According to r2SCAN, an O atom (bonded to 4 Zn at 1.87 to 2.02 Å) in reduced-density amorphous InGaZnO$_{4}$ (ρ = 5.53 g cm⁻³) (defect-free, quenched sample 5) (remark: such values missed their lab check; a learned potential made the glass) has a C_Q (e²qQ/h) of ¹⁷O of 2.15 MHz and a quadrupolar asymmetry parameter η$_{Q}$ of 0.35.
At the HSE06 on r2SCAN geometries level, an O atom (bonded to 2 Ga and 1 Zn; to 1 In, 2 Ga and 1 Zn without the defect; 3.05 Å from the defect) at interstitial H (charge -1; as a hydroxyl; nearest metals Ga at 2.6 Å, In at 2.7 Å, In at 2.8 Å, In at 2.9 Å and Zn at 2.9 Å) in amorphous indium gallium zinc oxide with an atomic ratio of In:Ga:Zn = 1:4:1 (remark: such values missed their lab check; a learned potential made the glass; metals trap two of the electrons, and in HSE06 such forms are almost never as stable as charge +1; includes a lasting rearrangement of the glass) shows a C_Q (e²qQ/h) of ¹⁷O of 4.39 MHz.
At the HSE06 on r2SCAN geometries level, an O atom (bonded to 2 In and 2 Ga; 3.63 Å from the defect) at interstitial H (charge +1; as a hydroxyl; nearest metals Ga at 2.4 Å, Ga at 2.5 Å, In at 2.5 Å, In at 2.6 Å and Ga at 3.1 Å) in amorphous indium-gallium oxide (1:1 In:Ga) (remark: such values missed their lab check; a learned potential made the glass) shows a C_Q (e²qQ/h) of ¹⁷O of 1.47 MHz.
At the r2SCAN level, an O atom (bonded to 1 In and 3 Zn at 1.94 to 2.17 Å) in amorphous indium-zinc oxide (1:5 In:Zn) (defect-free, quenched sample 2) (remark: such values missed their lab check; a learned potential made the glass) shows a C_Q (e²qQ/h) of ¹⁷O of -1.14 MHz and a quadrupolar asymmetry parameter η$_{Q}$ of 0.81.
According to r2SCAN, an O atom (bonded to 4 In; 3.18 Å from the defect) at interstitial H (charge -1; as H on metal; nearest metals In at 1.8 Å, In at 2.0 Å, In at 3.1 Å, In at 3.4 Å and In at 3.4 Å) in amorphous In2O3 (remark: such values missed their lab check; a learned potential made the glass; usually not the lowest form at this charge; includes a lasting rearrangement of the glass) has a C_Q (e²qQ/h) of ¹⁷O of 2.15 MHz and a quadrupolar asymmetry parameter η$_{Q}$ of 0.17.
According to LAK on r2SCAN geometries, an O atom (bonded to 2 In and 2 Zn at 1.93 to 2.19 Å) in amorphous indium gallium zinc oxide with an atomic ratio of In:Ga:Zn = 3:1:1 (defect-free, quenched sample 3) (remark: such values missed their lab check; a learned potential made the glass) has a C_Q (e²qQ/h) of ¹⁷O of -2.20 MHz.
According to HSE06 on r2SCAN geometries, an O atom (bonded to 2 In and 1 Zn; to 3 In and 1 Zn without the defect; 2.37 Å from the defect) at an O vacancy (charge 0; the missing O was bonded to 3 In and 1 Ga; nearest metals In at 2.0 Å, In at 2.1 Å, In at 2.3 Å, Ga at 2.6 Å and In at 3.5 Å) in amorphous In-Ga-Zn oxide (In:Ga:Zn = 5:1:3) (remark: such values missed their lab check; a learned potential made the glass; it may ionize in a larger cell) has a C_Q (e²qQ/h) of ¹⁷O of 4.83 MHz.